DFT results

Formula & Space group & System & Functional & Lowest optical phonon at the zone centre (negative if imaginary) [cm⁻¹] \\
\hline
zinc-blende InP & F-43m & +2% biaxial strain in the (110) plane, other dimensions held & HSE & 281.6 \\
Cd3Zn4Se7 & R3m & -1% biaxial strain in the (0001) plane & MACE-MPA-0+D3(BJ) (machine-learned potential) & 16.61 \\